BaF3K (Pm-3m) by DFT-r2SCAN → formation energy -3.2 eV per atom
FeCoB2 (P21/m), +2.4% biaxial strain in the (010) plane by DFT-PBEsol (remark: doubtful) → E_strain 10.82 meV atom⁻¹
AlB6N7 (Fmm2), at 2 GPa by GFN1-xTB (tight binding) → electron effective mass m* 0.79 m_0
HfNbTi2O8 (Pmmm), at 8 GPa by rev-vdW-DF2 → theoretical bandgap 0.0 eV
MnP-type NiSi, under biaxial strain of -3% in the (010) plane by DFT (LDA) → E_strain 13.48 meV atom⁻¹, average in-plane stress (tensile positive) -6.300 GPa
MAX-phase AlCCr2 by MACE-MPA-0 (machine-learned potential) → formation energy -0.2 eV per atom
PbSnSSe (R3m) by DFT-PBEsol → unit cell dimension a 4.187 Å, c lattice constant 20.51 Å, ρ_calc 6.989 g/cc, mean nearest-neighbour distance 2.924 Å, minimum first-shell distance around Se 2.970 Å, longest Se bond length in the first coordination shell 3.034 Å
L21 AlFe2Nb by DFT-PBEsol → theoretical lowest direct bandgap 0.214 eV